Calculations on NaMoO2 [No. 2] (temperature: 900, bands: hse06, carriers: electrons, doping: 19) with AMSET without the carriers' screening of phonons (r²SCAN's bands fitted to HSE06's, with spin-orbit coupling) yield a Seebeck coefficient with 10¹⁹ electrons per cm³ at 900 K by AMSET of -602 μV/K, a peak power factor with electrons at 900 K by AMSET of 11.9 μW/(cm K²), a peak power factor with electrons at 900 K by AMSET along the best axis of 29.6 μW/(cm K²), a ratio of the best axis's peak power factor with electrons at 900 K by AMSET to the worst axis's at that doping of 137.4 and a peak figure of merit with electrons at 900 K for an assumed lattice of 0.86.

With r²SCAN+rVV10, we obtain for a Cd2In6Sn2AsP9(011) slab [No. 5] a surface energy of 0.8 J/m2.

Calculations on MgTi2O5 [Cmc21] with r2SCAN yield a static permittivity of 32. Measurements on MgTi2O5 (pseudobrookite type, Cmcm) find a static permittivity of 16 (ceramic, 293 K, at 1 MHz).

Calculations on CuGaSi2N4 [Pc] with r²SCAN+rVV10 with the gap of HSE06, with independent particles yield a highest principal long-wave refractive index of 2.19 and an energy of the single oscillator that stands for its dispersion of 9.1 eV.

With DD-r²SCANH with spin-orbit coupling, we obtain for Li2Ga3AlAs2Te4 [No. 8] an excess of the least direct gap over the band gap by DD-r2SCANH of 0.00 eV.

With r²SCANh, we obtain for ordered GaSb0.5As0.5 [No. 31] a net moment of 0.0 μB/atom.

With HSE06, we obtain for Cu2CdSiS4 [No. 31] a net moment of 0.0 μB/atom.

Calculations on MgZnBr4 [Cmcm] with r2SCAN yield a volume of 27 Å³/atom.

With r2SCAN, we obtain for LiYMgWN4 [No. 33] a bulk modulus of 77 GPa.

Calculations on Cs2BeTiO4 [No. 216] with PBE0 yield a volume of 16 Å³/atom.

With r2SCAN, we obtain for a MgAl4Te7(01-2) slab [No. 1] a surface energy of 0.4 J/m2.

Calculations on Bi4CoRh3Te4 [No. 146] (temperature: 300) with r²SCAN+rVV10 yield a lattice thermal conductivity in its best direction at 300 K by the Boltzmann equation in r2SCAN of 10.25 W/(m K), a mean lattice thermal conductivity with one isotope of each element at 300 K by the Boltzmann equation in r2SCAN of 9.88 W/(m K), a share of the heat-carrying phonons' scattering that is by four-phonon collisions at 300 K by the Boltzmann equation in r2SCAN of 2.5 %, a free path beyond which half of the heat is carried at 300 K by the Boltzmann equation in r2SCAN of 130.1 nm, a lattice thermal conductivity along a at 300 K by the Boltzmann equation in r2SCAN of 9.57 W/(m K) and a lattice thermal conductivity along b at 300 K by the Boltzmann equation in r2SCAN of 9.57 W/(m K).

Calculations on ScVC2 [No. 194] with r2SCAN yield a shear modulus of 151 GPa and a Young's modulus of 367 GPa.

Calculations on Ga8ON7 [No. 156] with r²SCAN, from the optical spectrum yield a plasma energy of the free electrons of 2.56 eV.

With r²SCAN+rVV10, we obtain for a Ba2MgTaO6(100) slab [No. 225] a surface energy of 1.2 J/m2.

Calculations on Na3P [Pmmn] (temperature: 600, bands: hse06, doping: 21) with Boltzmann transport at a constant relaxation time (r²SCAN's bands fitted to HSE06's, with spin-orbit coupling) yield a peak power factor with electrons at 600 K for 10 fs of 3.8 μW/(cm K²), a peak power factor with electrons at 600 K for 10 fs along the best axis of 4.0 μW/(cm K²), a ratio of the best axis's peak power factor with electrons at 600 K to the worst axis's at that doping of 1.1, a Seebeck coefficient with 10²¹ holes per cm³ at 600 K from the bands alone of 183 μV/K, a conductivity mass with 10²¹ holes per cm³ at 600 K of 1.34 mₑ and a complexity factor with 10²¹ holes per cm³ at 600 K of 5.4.

With r²SCAN, from the optical spectrum, we obtain for Cs8Rb3O4 [No. 164] a plasma energy of the free electrons of 1.92 eV.

With r²SCAN+U, we obtain for Fe2F9 [No. 155] an energy of formation of -1.9 eV/atom.

With r²SCAN+U with independent particles and r²SCAN+U's gap, we obtain for Ba2CuTeO6 [No. 12] a spread of the onset of absorption between polarisations of 0.12 eV, an electronic permittivity by independent particles of 4.37, an absorption coefficient at 589 nm of 1.13 per μm and a limiting solar efficiency of a film 50 nm thick of 8.0 %.

Calculations on MgWSiO6 [No. 149] with r2SCAN yield a bulk modulus of 261 GPa.

Calculations on MgBe4Se5 [I-4] with HSE06 yield a calculated band gap of 3.6 eV.

With r²SCAN+rVV10, we obtain for Cd4PTe2I [No. 31] a volume of 33 Å³/atom.

With r2SCAN, we obtain for Sr4La4Al6WSiO24 [No. 65] an energy of formation of -3.4 eV/atom.

With Ziman's formula (on r²SCAN's electron-phonon coupling, with PBEsol's spin-orbit correction), we obtain for HfNbMoGa2 [Cmmm] (spin-orbit: if heavy) a rise of the phonon-limited resistivity with temperature at 300 K in r2SCAN, with any correction for spin-orbit coupling of 0.371 % per K.